Simulation summary

[DFT (r2SCAN)] (21-34)-oriented rhombohedral Nd3BiO6 surface (R-3, rhombohedral): surface energy σ = 0.91 J/m^2
[DFT (r2SCAN)] rhombohedral Nb3Mo3AlSn (R3, rhombohedral): volume per atom = 16.9 Å³/atom